DFT results

According to rVV10, a two-dimensional crystal of Sb2Te5 [C2/m, no. 12] (2-layer-thick film) has an ionization energy of 5.1 eV. At the r2SCAN+rVV10 level, potassium orthovanadate(100) [I-42m, no. 121] (t_film = 13.9 Å) shows an ionization energy of 5.1 eV. At the HSE06 level, WTi2SiC4(11-20) [P3m1, no. 156] (t_film = 4.8 Å) (remark: doubtful: this k-mesh is coarse for a metal) shows an ionization energy of 4.3 eV. At the HISS level, Mg3S2Se(010) [Immm, no. 71] (t_film = 5.3 Å) shows an ionization energy of 6.1 eV. According to HSE06, inverse perovskite Sr3GeO(100) [Pnma, no. 62] (t_film = 7.1 Å) has an ionization energy of 2.1 eV. According to PBEsol, the (11-20) surface of Rb2NaIrCl6 [P-3m1] (7.0 Å film) has an ionization energy of 5.3 eV. At the HISS+SOC level, KLuO2(11-20) [P63/mmc, no. 194] (t_film = 5.0 Å) shows an ionization energy of 4.2 eV. At the BEEF-vdW level, the (101) surface of Rb2PoCl6 [I4/m] (6.0 Å film) shows an ionization energy of 7.1 eV. According to HSE06, the (11-20) surface of Cd2Hg3S2Te3 [R3m] (4.4 Å film) has an ionization energy of 5.8 eV. According to PBEsol, CaTaNO2(100) [I4/mcm, no. 140] (t_film = 5.4 Å) has an ionization energy of 5.1 eV. According to PBEsol, Cs2CdAsH(100) [P21/m, no. 11] (t_film = 21.7 Å) has an ionization energy of 2.3 eV. According to r2SCAN, Pb2Sn2HgS5(010) [Cm, no. 8] (t_film = 8.3 Å) has an ionization energy of 4.8 eV. At the HSE06 level, InGaS2(001) [C2/c, no. 15] (t_film = 11.9 Å) shows an ionization energy of 5.3 eV. At the LDA level, a two-dimensional crystal of In2SiS2Se [P-1, no. 2] (2-layer-thick film) shows an ionization energy of 4.8 eV. At the HSE06 level, RbLiTeCl6(11-20) [P312, no. 149] (t_film = 6.6 Å) shows an ionization energy of 7.4 eV. According to TASK, the (100) surface of Cd4HgSeTe4 [Imm2] (9.1 Å film) has an ionization energy of 5.6 eV. At the HSE06 level, the (001) surface of Fr2SnI4 [I4/mmm] (9.6 Å film) shows an ionization energy of 4.5 eV. At the r2SCAN+D3(BJ) level, a two-dimensional crystal of strontium dithionate [R3, no. 146] (1 monolayer) shows an ionization energy of 8.4 eV. At the PBEsol level, BeZn2Te3(100) [Imm2, no. 44] (t_film = 4.2 Å) shows an ionization energy of 5.4 eV. At the BLYP+D3(BJ) level, SrCa5O6(010) [C2/m, no. 12] (t_film = 15.4 Å) shows an ionization energy of 2.9 eV. At the HSE12s level, Cs2TeO2F4(010) [C2/m, no. 12] (t_film = 9.4 Å) shows an ionization energy of 7.7 eV. At the PBEsol level, SrAgP(11-20) [P63/mmc, no. 194] (t_film = 4.4 Å) shows an ionization energy of 3.6 eV. According to PBEsol, Sc4GaN5(010) [Immm, no. 71] (t_film = 6.7 Å) has an ionization energy of 3.9 eV. According to r2SCAN+D4, In2Al2NP3(11-20) [P3m1, no. 156] (t_film = 5.8 Å) has an ionization energy of 5.6 eV. According to r2SCAN, IST(10-10) [P-3m1, no. 164] (t_film = 7.5 Å) has an ionization energy of 4.4 eV. At the HSE06 level, a neutral Te vacancy (site 2 of 6) in a sheet of InGa2Te3 (36-atom cell) (remark: doubtful) shows an ionization energy of 5.4 eV. According to rVV10, a two-dimensional crystal of SbAsTe3 [C2/m, no. 12] (1 monolayer) has an ionization energy of 5.0 eV. At the r2SCAN level, Al2BP2As(11-20) [P3m1, no. 156] (t_film = 3.7 Å) shows an ionization energy of 5.8 eV. According to HSE06, the (010) surface of RhSbO4 [P21/c] (6.9 Å film) has an ionization energy of 7.5 eV. According to WC, AlSiP3(001) [Pnma, no. 62] (t_film = 12.1 Å) has an ionization energy of 5.0 eV. At the r2SCAN+rVV10 level, RbLiBr2(100) [Immm, no. 71] (t_film = 10.7 Å) shows an ionization energy of 6.2 eV. At the PBEsol level, Bi3SeS3(010) [P21/m, no. 11] (t_film = 7.7 Å) shows an ionization energy of 4.6 eV.